First-principles data

r2SCAN molecular dynamics run on Pt(111) without adsorbates, one impact of a neutral 4 eV Xe atom, incident at 45° from the normal, on a line that passes 0.88 Å from Pt at the top and 1.29 Å from Pt at the top, slab at 0 K, depths below the host's highest atom, negative above it (remark: one trajectory, not a mean) finished: lattice kinetic energy of the slab at time 1.3 fs = 0.00 eV, lattice kinetic energy of the slab at time 27.2 fs = 0.00 eV, lattice kinetic energy of the slab at time 53.6 fs = 0.00 eV, lattice kinetic energy of the slab at time 80.2 fs = 0.00 eV, lattice kinetic energy of the slab at time 107.6 fs = 0.02 eV, lattice kinetic energy of the slab at time 137.2 fs = 0.20 eV